With Meep, on r²SCAN, we obtain for NiCu3 in Cmmm, No. 65 a dense-line contrast of the mask of 94.3 % and a mask ΔBF between two pitches of 11.3 nm.
Calculations on ZrTaN in P4/nmm, No. 129 with Meep, on r²SCAN yield a dense-line contrast of the mask of 96.6 % and a mask ΔBF between two pitches of 4.9 nm.
With Meep, on r²SCAN, we obtain for CaIn5O8 in F-43m a dense-line contrast of the mask of 99.6 % and a mask ΔBF between two pitches of 14.3 nm.
Calculations on Sc3MgAg4 in Im-3m, No. 229 with Meep, on r²SCAN yield a dense-line contrast of the mask of 93.3 % and a mask ΔBF between two pitches of 9.2 nm.
Calculations on Zr2B in Cmcm, No. 63 with Meep, on r²SCAN yield a dense-line contrast of the mask of 93.8 % and a mask ΔBF between two pitches of 8.8 nm.
With Meep, on r²SCAN, we obtain for GdFe5Si3 in P4/mmm, No. 123 a dense-line contrast of the mask of 96.9 % and a mask ΔBF between two pitches of 5.4 nm.
With Meep, on r²SCAN+rVV10, we obtain for HoNiIn5 in P4/mmm, No. 123 a dense-line contrast of the mask of 92.5 % and a mask ΔBF between two pitches of 15.4 nm.
Calculations on Ti2Nb5Mo4 in C2/m, No. 12 with Meep, on r²SCAN yield a dense-line contrast of the mask of 90.9 % and a mask ΔBF between two pitches of 14.3 nm.
Calculations on TiW5 in Cmmm with Meep, on r²SCAN yield a dense-line contrast of the mask of 89.7 % and a mask ΔBF between two pitches of 11.3 nm.
With Meep, on r²SCAN, we obtain for YAuAl in Pnma, No. 62 a dense-line contrast of the mask of 93.3 % and a mask ΔBF between two pitches of 8.0 nm.
Calculations on Lu2Ru2O7 in Fd-3m, No. 227 with Meep, on r²SCAN with the gap of HSE06 yield a dense-line contrast of the mask of 99.9 % and a mask ΔBF between two pitches of 15.5 nm.
Calculations on MgZrBi in P4/nmm with Meep, on r²SCAN+rVV10 yield a dense-line contrast of the mask of 91.8 % and a mask ΔBF between two pitches of 12.9 nm.
With Meep, on r²SCAN, we obtain for La2CuBi4 in P-4m2 a dense-line contrast of the mask of 94.3 % and a mask ΔBF between two pitches of 9.8 nm.
With Meep, on r²SCAN, we obtain for BaGdSb in I4/mmm, No. 139 a dense-line contrast of the mask of 93.7 % and a mask ΔBF between two pitches of 10.4 nm.
Calculations on TaWMo in Fmm2, No. 42 with Meep, on r²SCAN yield a dense-line contrast of the mask of 90.2 % and a mask ΔBF between two pitches of 10.6 nm.
Calculations on LaTb4S6 in Cmcm, No. 63 with Meep, on r²SCAN yield a dense-line contrast of the mask of 99.0 % and a mask ΔBF between two pitches of 6.7 nm.